TiCu2P2 (space group P-3m1) / r²SCAN / crystal density 5.52 g/cm³ / energy above the lowest-energy combination of other phases -5 meV atom⁻¹ / E_coh per atom 4.45 eV per atom / total density of states (TDOS) at EF 0.18 per eV per atom
LaZr2Mo6 (space group P-3m1) / PBE / formation energy per atom 0.0 eV per atom